Simulation summary

## SnS2 in Pa-3
r²SCAN+D3(BJ) results
remark: doubtful: it includes the strain energy of another functional's geometry
E_f: -0.36 eV/atom
observed: SnS2 (P-3m1): formation enthalpy -154 kJ/mol (298 K)